DFT results

## W2GeSi (P-6m2)
GGA-PBEsol results
theoretical density: 12.85 g cm⁻³
average nearest-neighbor distance: 2.515 Å
a-axis length: 3.139 Å
length of lattice vector c: 7.093 Å
average of the 6 shortest interatomic distances from the Ge site: 2.576 Å

## zincblende Si0.5Ge0.5, +0.5% (001) biaxial strain
GGA-PBEsol results
theoretical density: 3.915 g cm⁻³
average nearest-neighbor distance: 2.403 Å
minimum first-shell distance around Ge: 2.403 Å
longest Ge bond length in the first coordination shell: 2.403 Å
lattice strain Δd/d0 of the (001) planes: -0.379 %